{"compound": "amorphous oxide with a metal composition of In:Ga:Zn = 1:3:6", "system": "Ga atom (bonded to 4 O; 3.54 Å from the defect) at an O vacancy holding one H (charge -1; as H on metal; the missing O was bonded to 1 Ga and 3 Zn; nearest metals Ga at 1.7 Å, Zn at 2.0 Å, Zn at 2.7 Å, Zn at 3.1 Å and Zn at 3.2 Å)", "method": "HSE06 on r²SCAN geometries", "remark": "such values missed their lab check; a learned potential made the glass; it may ionize in a larger cell; metals trap two of the electrons, and in HSE06 such forms are almost never as stable as charge +1", "⁷¹Ga quadrupolar coupling constant C_Q [MHz]": 10.5}
{"compound": "cubic diamond (C)", "system": "interstitial Au (Auᵢ), in the lowest-energy configuration along its migration path", "method": "r2SCAN", "remark": "this method missed its lab check", "charge-state +1 relaxation volume, Fermi level pinned to the valence band edge [Å^3]": 25.7, "relaxation volume for q = +1, EF at the CBM [Å^3]": 26.6}
{"compound": "ZrO₂:Sr (Pca2₁, 3.12% cation-site substitution, 1.56% of O sites vacant for charge balance)", "system": "(111) film, -1% biaxial strain, one Zr₃₁SrO₆₃ SQS, lowest-barrier unconstrained switching path found, 32 f.u.", "method": "r2SCAN", "remark": "not checked against measurements", "ΔEsw (switching barrier) [meV per formula unit]": 33.2}
{"compound": "180° domain wall on the (101̄0) plane in wurtzite AlP", "system": "zigzag-type domain wall, IDB* configuration, strained biaxially by -3% transverse to the polar axis", "method": "HSE06 on r²SCAN+rVV10 geometries", "remark": "not checked against measurements; small changes of the gap are unreliable", "calculated Eg (of a single domain, on the supercell's k-mesh) [eV]": 2.57, "calculated Eg (with the walls, on the supercell's k-mesh) [eV]": 2.63, "ΔEv (relative to single domain) [eV]": -0.02, "ΔE_CBM (vs. single domain) [eV]": 0.05}
{"compound": "loss of one H atom from adsorbed CH₃CHCH₂ to the surface, forming CH₃CHCH* and H*, on Si-terminated NbSi₂(101̄2)", "method": "rev-vdW-DF2", "remark": "this method missed its lab check", "transition-state energy relative to the adsorbed reactant [eV]": 0.81, "ETS relative to the gas-phase reactant [eV]": -0.27}
{"compound": "F-loss channel forming TiF⁻ in DEA to gaseous TiF₂", "method": "ωB97M-V//ωB97X-D3(BJ)", "remark": "not checked against measurements", "minimum energy thermochemically required for the reaction at 0 K [eV]": 5.43}
{"compound": "clean (100) surface of MgO", "system": "C atom (in C3H9Si; bonded to 3 H and Si; one of 3 alike) of reacted SiMe3Cl (split into C3H9Si (on O) and Cl (on Mg)), adsorbate coverage of 0.71 per nm²", "method": "HSE06 ΔSCF on r²SCAN+rVV10 geometries", "remark": "its lab check passed, but had no case like this; other products may be lower", "BE(C 1s) relative to E_vac of the surface prior to adsorption (single-line experimental calibration) [eV]": 288.67}
{"compound": "bcc Mo Σ33 (33.6°) asymmetric grain boundary (2̄ 1̄3 5)/(3̄ 3̄ 2) with an C interstitial", "system": "MLIP stability rank 8/76 (rank 1 most stable), solute coverage 0.72 atoms/nm²", "method": "RPBE", "remark": "not checked against measurements", "segregation energy relative to the most stable bulk Mo site (negative = bound) [eV]": -1.58}
{"compound": "transfer of the cyclic CH₂CHCHCHCHCH ligand from adsorbed Ru(cyclo[CH₂CHCHCHCHCH])(C₆H₆) to the Ru(101̄5) surface, giving Ru(C₆H₆)* and cyclo[CH₂CHCHCHCHCH]*", "method": "rev-vdW-DF2", "remark": "this method missed its lab check", "transition-state energy relative to the adsorbed reactant [eV]": 0.49}
{"compound": "third transition state in the aqueous oxidation of the Ge-Si bond of Ge(SiH3)(OH)2-SiH3 (a cluster model of SiGe) by H2O2 with F⁻", "system": "3 further explicit waters, etchant at 1 mol/L, its parts already together, multistep oxidation; at this point: Si-F breaks", "method": "ωB97M-V/SMD//B3LYP-D4", "net atomic charge of the germanium centre from intrinsic atomic orbitals [e]": 0.39, "IAO atomic charge on the departing Si atom [e]": 0.99}
{"compound": "near-interface H interstitial in SiO₂/Si(110)", "system": "2.2 Å on the Si side of interface 1, coordinated by 2 Si at charge +1 and by 1 Si at charge -1", "method": "r2SCAN", "remark": "one site in one model; the same calculation in HSE06 missed its lab check", "Fermi energy relative to the Si VBM at which charge states +1 and -1 are equally stable [eV]": 0.72}
{"compound": "the gas-phase addition Mo((CH3)3CN)2(N(CH3)2)2 + H2 → MoH((CH3)3CNH)((CH3)3CN)(N(CH3)2)2", "method": "ωB97X-D3(BJ)", "entropy of reaction at 298 K and 1 bar [J/(mol K)]": -152.3, "zero-point energy correction to the reaction enthalpy [kJ/mol]": 30.9}
{"compound": "gas-phase reaction Ga(NEtMe)3 → GaH(NEtMe)2 + MeN=CHMe", "method": "ωB97M-V//PBE0-D3(BJ)", "remark": "not checked against measurements", "reaction enthalpy at 298 K [kJ/mol]": 87.4, "ΔGr at 298 K and 1 bar [kJ/mol]": 35, "ΔGr at 500 K and 1 bar [kJ/mol]": -3, "ΔGr at 700 K and 1 bar [kJ/mol]": -42}
{"compound": "normal In-O bond near the interface of a-HfO₂ on a-InGaZn₄O₇", "system": "0.7 Å into the amorphous InGaZn4O7 from interface 2, total charge 0, reaction: In-O + H2 → In-H + H-O", "method": "RPBE + transition-state theory with a kT/h prefactor", "remark": "one path at one site in one model; not checked against measurements", "log10 of the forward rate constant (s⁻¹) from the ZPE-corrected barrier at 125 °C": -4.7, "log10 of the forward rate constant (s⁻¹) from the ZPE-corrected barrier at 400 °C": 2.7, "decadic logarithm of the ZPVE-corrected rate constant of the reverse reaction in s⁻¹ at 125 °C": 0.6, "decadic logarithm of the ZPVE-corrected rate constant of the reverse reaction in s⁻¹ at 400 °C": 5.8}
{"compound": "RP-phase Ba₂TiO₄", "system": "(001) film at +2% biaxial strain, space group Cmcm", "method": "PBEsol", "remark": "not checked against measurements", "strain energy relative to the unstrained cell [meV per formula unit]": 37.2, "mean of the two in-plane principal stresses (tension taken as positive) [GPa]": 2.6}
{"compound": "Co(0001) with an adatom", "system": "added Co atom (originally bonded to 3 Co) carrying 2 Me2amd (Me2amd = N,N'-dimethylacetamidinate), 1.31 nm² cell", "method": "r²SCAN+rVV10", "remark": "a state may be metastable", "Bader atomic charge of Co [e]": 0.56, "total Bader charge of the ligands [e]": -1.09, "Δz of the Co atom (positive outward) [Å]": 0.09, "shortest Co-surface bond distance, d_min [Å]": 2.26, "number of remaining Co–surface bonds": 4}
{"compound": "Ir(111) (clean surface)", "system": "Cl atom (in Cl3Ge; bonded to Ge) of reacted GeCl4 (split into Cl3Ge (on Ir) and Cl (on Ir)), adsorbate coverage of 0.98 per nm²", "method": "r²SCAN on r²SCAN+rVV10 geometries", "remark": "other products may be lower", "ground-state Bader charge of Cl [e]": -0.50}
{"compound": "a free-standing (110) film of 6 cation layers cut from tetragonal (P42/nmc) Hf0.5Zr0.5O2", "system": "indexed on a 3.6 × 3.6 × 5.2 Å cell, Hf and Zr in alternate planes, with 4 H2O taken up on each face per 26 Å² cell", "method": "PBEsol on r²SCAN+rVV10 geometries", "remark": "not checked against measurements; some molecules are loosely bound and turn easily; sensitive to the arrangement of H", "absolute vacuum-level difference between the two surfaces [eV]": 0.01}
{"compound": "solid phase of HgCl₂", "system": "4 formula units per primitive unit cell of the Pnma molecular crystal", "method": "r²SCAN-D4//rev-vdW-DF2", "remark": "the same calculation in rev-vdW-DF2 missed its lab check on differences between like compounds; melting and decomposition are ignored", "log10(p_vap/Pa) at 25 °C": -1.0, "log10(p_vap/Pa) at 50 °C": 0.1, "log10(p_vap/Pa) at 100 °C": 1.8, "log10(p_vap/Pa) at 150 °C": 3.1, "sublimation temperature at 1 Torr vapor pressure [K]": 385}
{"compound": "bulk solid Ga₂O₃", "space_group": "C2/m", "system": "etch reaction 1/2 Ga2O3(s) + 3 HCOOH(g) → Ga(HCOO)3(g) + 1.5 H2O(g)", "method": "HSE06-D3(BJ)//r²SCAN+rVV10", "remark": "only r2SCAN+rVV10 has a lab check's verdict", "overall reaction energy, normalised to the number of atoms removed [eV]": 0.65}
{"compound": "electron-induced heterolysis SiH₂(OH) → SiH₂⁺ + OH⁻ in the gas phase", "method": "r²SCAN-D4//ωB97X-D3(BJ)", "remark": "not checked against measurements", "minimum energy thermochemically required for the reaction at 0 K [eV]": 11.73}
{"compound": "hydroxylated monoclinic HfO₂(1̄11) with 2.3 terminal and 2.3 bridging OH/nm²", "system": "reaction O-Hf(C5H5)(NMe2)2* + O → O-Hf(C5H5)(NMe2)(NMeCH2)* + OH (hydrogen abstraction by a radical; following O-H* + HfCp(NMe2)3 → O-Hf(C5H5)(NMe2)2* + HNMe2; the grafted Hf is bonded to two O of the surface), surface supercell of 1.31 nm²", "method": "r²SCAN+rVV10", "remark": "not checked against measurements", "reaction energy from separated reactants to separated products [eV]": -0.95}
{"compound": "Cu₂O", "space_group": "No. 224", "system": "O vacancy defect complexed with Cl at the O position (v(O)–Cl(O)), charge +1, atom: Cl with 4 Cu at 2.14 to 2.28 Å, part of the defect", "method": "r2SCAN", "ground-state Bader charge of Cl [e]": -0.56}
{"compound": "aqueous [SbCl₆]⁻ ion", "system": "S = 0 state in an octahedral environment", "method": "B3LYP-D4/C-PCM with no outer waters", "Sb-Cl distance [Å]": 2.430}
{"compound": "gaseous Ni(MeCp)(allyl)⁻", "system": "anion of: (allyl)(methylcyclopentadienyl)nickel", "method": "ωB97M-V//ωB97X-D3(BJ)", "ground state multiplicity M": 2}
{"compound": "the aqueous equilibrium [SnF2(H2O)] ⇌ [SnF2(OH)]⁻ + H⁺", "method": "PBE0-D3(BJ)/SMD//B3LYP-D4 with no outer waters and a literature proton hydration energy", "remark": "the same calculation in ωB97M-V/SMD missed its lab check; the method's mean absolute error on like measurements is 4.1 log units", "pK_a at 25 °C": 6.6}
{"compound": "the reaction CNH* → NH* + C* on Ni/Si-terminated NiSi(010) (axes b < a < c)", "method": "harmonic transition-state theory on RPBE//rev-vdW-DF2", "log10 of the forward rate coefficient in s⁻¹ at 200 °C": 0.8, "log10 of the forward rate coefficient in s⁻¹ at 300 °C": 3.0, "log10 of the forward rate coefficient in s⁻¹ at 400 °C": 4.5, "log₁₀(k_−1/s⁻¹), reverse step, per site with θ = 1 for each reacting adsorbate, T = 300 °C": -2.8}
{"compound": "m-ZrO₂", "system": "interstitial N (Nᵢ), charge 0, spin 1/2, about C1 symmetry, nucleus: Zr with 7 O at 2.08 to 2.32 Å and 1 N at 2.22 Å, 2.22 Å from the atom with the most spin", "method": "HSE06", "remark": "this charge is never the stable one", "⁹¹Zr quadrupole coupling constant CQ [MHz]": 28.7, "quadrupolar asymmetry parameter ηQ": 0.32, "net unpaired spin inside the atomic Voronoi polyhedron [electrons]": -0.010, "local s-channel spin population (PAW-sphere projection) [electrons]": -0.002, "Nd↑ − Nd↓ in the atom's PAW sphere [electrons]": -0.008}
{"compound": "diamond-cubic Ge", "system": "Na hopping between interstitial positions, path: the lowest for long-range travel, charge +1", "method": "PBEsol", "remark": "the same calculation in r2SCAN missed its lab check", "activation volume for migration (positive when the barrier increases with pressure) [Å^3]": 4.4, "strain derivative of the migration barrier for biaxial strain in the (001) plane (tensile positive) [meV/%]": -22, "min. dE_m/dε over orientations (uniaxial stress ∥ [110], tensile ε > 0) [meV/%]": -39, "maximum strain derivative of the migration barrier over orientations, uniaxial stress along [110] (tensile strain positive) [meV/%]": 18}
{"compound": "P21/c ZrO₂ with 3.12% of the cations replaced by Y and 3.12% by Ta", "system": "fully relaxed, single Zr₃₀YTaO₆₄ SQS", "method": "LDA", "εr^S (static, mean)": 19.6, "lowest eigenvalue of the clamped static dielectric tensor": 16.0, "intermediate principal static dielectric constant at constant strain": 20.5, "highest principal static relative permittivity at constant strain": 22.5}
{"compound": "2H-WS₂", "space_group": "No. 194", "system": "P at the S position (P(S))", "method": "DD-RSH-CAM", "closest phosphorus–tungsten distance, charge state 0 [Å]": 2.41, "P off-site displacement, q = 0 [Å]": 0.06, "closest phosphorus–tungsten distance, charge state -1 [Å]": 2.43, "P off-site displacement, q = -1 [Å]": 0.08}
{"compound": "reactant complex of the gas-phase ligand exchange ScCp3 + AlH3 → ScHCp2 + AlH2Cp", "system": "S = 0", "method": "PW6B95-D3(BJ)//ωB97X-D3(BJ)", "remark": "not checked against measurements", "ΔH_298 with respect to the isolated reactants [kJ/mol]": -57.0}